{"compound": "La2NiCrO6", "space_group": "P21/c", "method": "r2SCAN+U fit to orders, Monte Carlo", "Curie point from a fit to magnetic orderings [K]": 76}